Calculated properties

Ga5Al3As8 in R3m / r2SCAN / unit cell dimension a 4.011 Å / c-axis lattice parameter 78.57 Å